Calculated properties

Within PBEsol on HSE06 geometries, Si on Hf's site next to Zr on Hf's site in HfO2 (space group Pca21) (charge -1, spin 1/2, about C1 symmetry, nucleus: O with 1 Si at 1.69 Å, 1 Hf at 2.08 Å and 1 Zr at 2.26 Å, 1.69 Å from the atom with the most spin) (remark: the electron may be partly the host's own) is found to have an isotropic hyperfine parameter a for ¹⁷O of -33.2 MHz, an anisotropic ¹⁷O hyperfine coupling constant b (A∥ = a + 2b) of -5.79 MHz, an eQV_zz/h at the ¹⁷O nucleus of -3.28 MHz and a Voronoi spin population of the atom of 0.038 electrons.
Within HSE06, the Ca_{Al}-Cl_{O} associate in alpha-alumina (charge +1, spin 1/2, about C1 symmetry, nucleus: O with 4 Al at 1.87 to 2.22 Å and 1 O at 2.09 Å, with the most spin) is found to have an isotropic hyperfine parameter a for ¹⁷O of -64.5 MHz, an anisotropic ¹⁷O hyperfine coupling constant b (A∥ = a + 2b) of -86.0 MHz, an eQV_zz/h at the ¹⁷O nucleus of -8.72 MHz, an EFG asymmetry parameter η of 0.38, a Voronoi spin population of the atom of 0.522 electrons and a s-orbital spin population in the atom's PAW sphere of 0.012 electrons.
The Ti_{Zr}-v_{O} associate in monoclinic zirconia (charge 0, spin 1, on the O site with 3 Zr at a mean 2.09 Å, about C1 symmetry, nucleus: O with 3 Zr at 2.06 to 2.12 Å, 3.67 Å from the atom with the most spin) was studied in r2SCAN on HSE06 geometries (remark: in a test radical the isotropic part was over 25% off the all-electron value), where its isotropic hyperfine parameter a for ¹⁷O equals -3.55 MHz and its anisotropic ¹⁷O hyperfine coupling constant b (A∥ = a + 2b) equals -1.28 MHz.
The Al_{Hf}-Hᵢ associate in ordered Hf₀.₅Zr₀.₅O₂ (space group Pc) (polar orthorhombic phase, Hf and Zr in alternate (001) planes, charge +1, spin 1/2, about C1 symmetry, nucleus: O with 2 Hf at 2.06 to 2.13 Å and 1 Zr at 2.19 Å, 2.59 Å from the atom with the most spin) was studied in r2SCAN on HSE06 geometries (remark: a lower, rearranged state exists; in a test radical the isotropic part was over 25% off the all-electron value), where its isotropic hyperfine parameter a for ¹⁷O equals -18.0 MHz and its anisotropic ¹⁷O hyperfine coupling constant b (A∥ = a + 2b) equals -18.7 MHz.